Simulation summary

With DFT (PBEsol), we obtain for Mn2Sn2Yb (I4/mmm) (remark: not the ground state; without LO-TO splitting) a highest zone-center phonon frequency of 249 cm⁻¹. With DFT (PBEsol), we obtain for Li2SiTe3 (Imm2) a lowest optical phonon at the zone centre (negative if imaginary) of 14.91 cm⁻¹. With DFT (LDA), we obtain for NaCl-type NNp a density of states within about 0.2 eV of the Fermi level of 2.019 states/eV per atom, a mean Fermi velocity of 1.631 10⁵ m/s, a spin polarisation near the Fermi level of 69.78 %, a shear modulus (Hill average) of 85.94 GPa, a Young's modulus (Hill average) of 228.5 GPa and an elastic constant C11 of 431.7 GPa. With vdW-DF, we obtain for CuLa2O4 (Cmce) ([010] axis strained uniaxially by -1.5%) a density of states within about 0.4 eV of the Fermi level of 0.172 states/eV per atom. Calculations on CuFe2IO6 (R3) (in the unit cell of CuNi2IO6) with HISS yield a net magnetic moment of 1.00 μB per atom. Calculations on Tl4C2SeS5 (C2) with DFT (PBEsol) yield a calculated smallest direct gap of 1.598 eV. With DFT (r2SCAN), we obtain for ordered Hf0.5Ti0.5Rh3 (P4/mmm) (-1.2% (001) biaxial strain) a density of states within about 0.2 eV of the Fermi level of 0.843 states/eV per atom, an energy relative to the unstrained cell of 5.045 meV/atom and a mean in-plane stress, positive in tension of -4.629 GPa. With r2SCAN+D3(BJ), we obtain for C12H12O4 (C2/m) (at a pressure of 4.5 GPa) a calculated band gap of 4.49 eV. With SOGGA11, we obtain for CoFe6MnNi6Pt2 (Cm) a density of states within about 0.4 eV of the Fermi level of 1.338 states/eV per atom, a spin polarisation near the Fermi level of -15.66 % and a largest spin moment on one atom of 2.569 μB. With DFT (r2SCAN), we obtain for Co3Fe2Ni2 (Imm2) (at 15 GPa) a density of states within about 0.2 eV of the Fermi level of 0.873 states/eV per atom, a spin polarisation near the Fermi level of -71.03 % and a largest spin moment on one atom of 2.696 μB. With r2SCAN+D3(BJ), we obtain for SnPt3S3Se5 (Pm) a volume of 21.7 Å³ per atom. With MACE-MPA-0 (machine-learned potential), we obtain for high-pressure orthorhombic FeP4 a formation energy of -0.40 eV per atom. Calculations on Ba3O3S4Ti2 (P63) with DFT (r2SCAN) yield a formation energy of -2.62 eV per atom. With PET-OMat-S (machine-learned potential), we obtain for WPt5 (P4/mmm) a bulk modulus of 249 GPa. With DFT (r2SCAN), we obtain for C2Mn5 (C2/c) a formation energy of 0.20 eV per atom. Calculations on CrPd6W (Pmm2) (in the unit cell of WCrNi6) with hybrid DFT (HSE06) yield a net magnetic moment of 0.00 μB per atom.